Calculated properties

| Formula | Theory | Remark | Energy penalty for substitutional occupancy by B relative to its most stable state there [eV] | ΔE(B_i) relative to the most stable B state there [eV] |
|---|---|---|---|---|
| diffusive transport of boron along the Σ3[1-10](111) symmetric tilt GB in tungsten (bcc) | RPBE | the same calculation in r2SCAN missed its lab check | 1.38 | 0.00 |